When a surface Cu atom (bonded to 7 Cu, and to C of the adsorbate; 0.1 Å above the adsorbate-free surface's top heavy atom; Cu-Cu 2.46 to 2.54 Å, Cu-adsorbate C 2.08 Å) beside the adsorbed product of the step CoCp(CO)2 → Co(C5H5)(CO)* + CO* on Cu(110) (clean surface) (surface concentration Γ = 0.93 nm⁻²) is calculated with RPBE ΔSCF on r2SCAN+rVV10 geometries (remark: its lab check passed, but had no case like this; the product may have lower forms), the Cu 2p3/2 BE (vs. EF, one-point calibration to experiment) is 932.79 eV and the XPS chemical shift of Cu 2p3/2 from the substrate component is -0.02 eV.